Computed values

Li2MgGeO4 (Pc) by DFT (r2SCAN) -> ε_STH − ε_VBM 2.31 eV, EST(h⁺) 0.91 eV
Ag₃SnAs₇ (P2₁/m) by HSE06 with spin-orbit coupling where it matters, averaged at 300 K, over all directions -> average hole effective mass (HSE06) 0.77 m0